Simulation summary

Compound	Space group	System	Theory	Remark	Result
Pa₂CCl	R-3m, rhombohedral	-	r2SCAN+rVV10	the magnetic order is undecided	maximum local moment m_max 0.06 μ_B; μ_0M_s 0.04 T; modulus of the electron spin polarization P(EF) 9 %; energy gain of the FM state over the most stable alternative spin configuration 0.0 meV per magnetic atom
Rb₂Li₂Cu₂SeS₂	I-4m2, tetragonal	-	rev-vdW-DF2	-	V/N 20.4 A^3/atom
Ta₂C	R-3m, rhombohedral	-	DFT (r2SCAN)	-	total magnetic moment per atom 0.00 μB per atom
K₂GdBr₅	Pnma, orthorhombic	(210)-oriented surface	DFT (r2SCAN)	-	surface energy γ 0.18 J m⁻²
LiAu₇	I4/mmm, tetragonal	(001)-oriented surface	DFT (r2SCAN)	-	E_ads(H) from r2SCAN -0.02 eV; E_ads(O) from r2SCAN 2.62 eV; hydrogen adsorption energy minus oxygen adsorption energy with the r2SCAN meta-GGA functional -2.64 eV
InAlTe₂	P6₃mc, hexagonal	-	hybrid DFT (HSE06)	-	theoretical direct band gap 1.55 eV; theoretical band gap in the presence of spin-orbit coupling 1.16 eV
Ba2NdFe3O9	P-3c1	-	r2SCAN+U	-	K0 159 GPa
MoReO₆	Fm-3m, cubic	-	DFT (r2SCAN)	-	formation energy per atom -1.89 eV per atom
CuHgTeI	Pna21	-	r2SCAN+rVV10	-	K0 29 GPa
In4SeS3	Pmn21	-	evGW0 from r2SCAN	-	lowest direct quasiparticle bandgap at the evGW₀ level 2.31 eV
Cd₂ZnTe₃	Cc, monoclinic	(010)-oriented surface	r2SCAN+rVV10	-	VBM depth below vacuum 5.50 eV
MgCd₃S₄	P-43m, cubic	-	a fit to the RPA's screening (on r2SCAN's bands)	-	reciprocal screening length 1.22 Å⁻¹
K₂GeAs₂	Ibam, orthorhombic	-	rev-vdW-DF2	-	total magnetic moment per atom 0.00 μB per atom
Sn₂TeI₂	P2₁/m, monoclinic	-	G0W0@r2SCAN (with r2SCAN's spin-orbit coupling added)	-	theoretical Eg^dir (G0W0+SOC) 1.59 eV; theoretical difference between the direct and fundamental band gaps (G0W0+SOC) 0.03 eV
Na₂Si₃O₇	Cmc2₁, orthorhombic	-	DFT (r2SCAN)	-	total magnetic moment per atom 0.00 μB per atom
NiB₄	R-3m, rhombohedral	(01-12)-oriented surface, spin-unpolarized	DFT (r2SCAN)	-	surface energy γ 2.02 J m⁻²
Ag₂MnTeO₆	P-31c, trigonal	-	HSE06+D3	-	theoretical direct band gap 2.36 eV; theoretical band gap in the presence of spin-orbit coupling 2.33 eV; ρ 6.59 g/cm³; ΔE vs. competing phases -30 meV atom⁻¹
RbHf₃TiN₅	R3m, rhombohedral	-	DFT-PBEsol	-	total magnetic moment per atom 0.00 μB per atom
LiB₆C	Amm2, orthorhombic	-	DD-r2SCANH	-	offset of the lowest direct gap above the band gap computed with DD-r²SCANH 0.22 eV
TaOI2	C2/m	-	HSE06 with spin-orbit coupling	-	theoretical E_gap 1.63 eV
AgCdInSe₃	Cm, monoclinic	-	hybrid DFT (HSE06)	-	theoretical direct band gap 0.74 eV; theoretical band gap in the presence of spin-orbit coupling 0.71 eV
Ni₂Pt₉CuZn₃Al	P4/mmm, tetragonal	-	DFT (r2SCAN)	-	shear modulus G 74 GPa; Young's modulus of elasticity 198 GPa
Ba₆Ta₅O₁₈	R-3m, rhombohedral	-	DFT (r2SCAN)	-	formation energy per atom -3.28 eV per atom
SrGdCuSe3	Pnma	-	hybrid DFT (HSE06)	-	theoretical direct band gap 1.87 eV; theoretical band gap in the presence of spin-orbit coupling 1.81 eV